Computed values

2H-AlN, H_i–Li_Al complex, q = -1, C3v by r²SCAN → d(H–N) at the defect 1.012 Å, H...N separation between the hydrogen of the defect and the closest acceptor it points towards 2.567 Å, d(Li–H) at the defect 1.751 Å, total spin moment m_spin 0 μ_B
zinc-blende GaAs, H_i–N_As complex, q = 0, C3v by r²SCAN → H–N bond length at the defect (64-site supercell, single k-point) 1.047 Å, total spin moment m_spin 1 μ_B